Calculated properties

r²SCAN gives RhBaSbO₆ (space group P312, no. 149) (at a temperature of 600 K) a 3rd-order/2nd-order force ratio in percent for thermal displacements with classical statistics of 22, a % of heat-carrying phonon scattering from 4ph processes of 12 and a Wigner coherence term as a percentage of total κL of 13. r²SCAN predicts that Ga₂CuAgO₄ (space group P6̄m2, no. 187) (at a temperature of 600 K) has a 3rd-order/2nd-order force ratio in percent for thermal displacements with classical statistics of 23, a % of heat-carrying phonon scattering from 4ph processes of 15 and a Wigner coherence term as a percentage of total κL of 5.